{"formula": "KMg2BiTe", "sg": "Pnma", "xc": "HSE06+D3", "calculated band gap [eV]": 1.2}